DFT results

1. Hf2TlC in P63/mmc, (10-10) surface, 14.3 Å film: r2SCAN+SOC work function 3.7 eV
2. SnSc2Mg in P4/mmm, No. 123, neutral interstitial B (B_i), relative to the pure elements, supercell of 32 atoms: PBEsol defect formation energy 1.0 eV